Simulation summary

We ran HSE06 on CuMg₂AlTe₄ (space group No. 121) and found that its ΔHf is -0.76 eV atom⁻¹. We ran PBEsol on Ba5Tl3 (space group P63/mcm) (wavelength: 555, thickness: 10) and found that its lowest principal plasma energy is 1.81 eV, its middle principal plasma frequency normalised by the highest is 0.74, its optical reflectivity at a wavelength of 555 nm is 59 %, its localized surface plasmon resonance quality factor −ε1/ε2 at 555 nm is 0.66, its L* value is 80 and its a* value is -2. When Na₂InIrS₄ (space group No. 166) is calculated with r2SCANh, the theoretical minimum vertical gap between the valence and conduction bands is 2.56 eV, the crystal density is 5.20 g/cm3 and the energy above the convex hull of competing phases is 14 meV/atom. When HgP₂ (space group No. 33) is calculated with r2SCAN+rVV10, the net spin moment is 0.00 μB per atom. We ran r²SCAN on Ti₃TaN₄ (space group No. 221) and found that its current spin polarization (I_maj − I_min)/(I_maj + I_min) is 0.00 %, its ħω_p (minimum over directions) is 8.55 eV, its intraband plasma frequency maximised over crystal directions is 8.55 eV, its resistivity scaling figure of merit ρ0 × λ is 5.5 10⁻¹⁶ Ω m², its best-axis resistivity scaling figure of merit ρ0 × λ is 5.5 10⁻¹⁶ Ω m² and its ρλ along the worst axis is 5.5 10⁻¹⁶ Ω m². We ran r²SCAN on MgMnSn (space group No. 62) and found that its incompressibility is 57 GPa. We ran r2SCAN with independent particles and G0W0's gap, at 589 nm on K₆(XeO₆)(O₂) (space group No. 2) and found that its Δn at 589 nm (for hν < direct Eg) is 0.049 and its sub-direct-gap refractive index n(589 nm) is 1.60. When CuNbO₃F (space group No. 2) is calculated with r2SCAN+U, the G is 45 GPa and the elastic modulus is 117 GPa.